{"formula": "VP2O7", "sg": "P21", "xc": "PBE", "theoretical E_g^dir [eV]": 0.07}
{"formula": "cubic spinel CoFe2O4", "case": "element: Fe", "xc": "PBEsol+U+V", "mean Hubbard parameter U from linear-response calculations [eV]": 5.72, "mean linear-response V (metal–ligand) [eV]": 0.86, "d character of the VBM (PBEsol+U+V) [%]": 20}
{"formula": "tetragonal Hf2Ir2SnTe", "sg": "I-42d", "xc": "PBE", "ρ_calc [g/cm^3]": 12.79, "decomposition energy (negative if stable) [meV/atom]": -42, "cohesive energy [eV/atom]": 6.31}
{"formula": "orthorhombic RbKPdSb2", "sg": "Cmcm", "xc": "r²SCAN+rVV10", "formation enthalpy [eV/atom]": -0.59}